Computed values

| Compound | Functional | Remark | Adatom adsorption energy, E_ads = E(slab+atom) − E(slab) − E(atom) [eV] |
|---|---|---|---|
| Cu adatom on O-covered Cu(111) (θ = 0.25 ML) | r2SCAN+rVV10 | this method missed its lab check on metal adatoms; the added element's arrangement is assumed | -3.684 |
| Cu monomer on Ru(0001) with a quarter of the first-layer atoms replaced by Au | r2SCAN+rVV10 | this method missed its lab check on metal adatoms; the slab's magnetism may be an artefact; the added element's arrangement is assumed | -3.524 |
| Mo monomer on W(110) with a quarter of the first-layer atoms replaced by In | PBEsol | the same calculation in r2SCAN+rVV10 missed its lab check on metal adatoms; the added element's arrangement is assumed | -5.863 |